{"formula": "zinc blende silicon carbide", "case": "Cr-for-Si substitution, 3C polytype, charge 0, spin 1, about Td symmetry, nucleus: Si with 4 C at 1.89 Å, 4.36 Å from the atom with the most spin, mean of 6 alike", "xc": "DD-PBE0 on HSE06 geometries", "remark": "the isotropic part lacks core polarization", "²⁹Si a_iso [MHz]": -0.52, "anisotropic ²⁹Si hyperfine constant b (A∥ = a + 2b) [MHz]": -0.21}